First-principles data

[rev-vdW-DF2] Ta(CH3)2Cl2 adsorbed on N-terminated ε-TaN(10-11) (remark: some starts fell apart, so it may be short-lived): longest intra-adsorbate Ta-Cl bond length = 2.74 angstrom